DFT results

According to PBEsol on r2SCAN+rVV10 geometries, an unsupported w-ZnO(10-10) film (P6_3mc, 6 cation layers) (2×1, bare, 1 Mg for Zn per cell (34 Å²), dopants in the cation layer just beneath the outermost one) (remark: the same calculation in r2SCAN+rVV10 missed its lab check) has a segregation energy from the film's middle (negative if favorable) of 0.009 eV per Mg.
According to LDA on r2SCAN+rVV10 geometries, a free-standing HfO2 slab (parent phase: monoclinic P21/c, orientation: (-111), cation layers: 6) (bare, defects per 44 Å²: 1 Mg on Hf and 1 V_O, dopant position: cation layer 2 (surface = 1)) (remark: the same calculation in r2SCAN+rVV10 missed its lab check; includes a move of the O vacancy to the surface) has a segregation energy from the film's middle (negative if favorable) of -0.802 eV per Mg.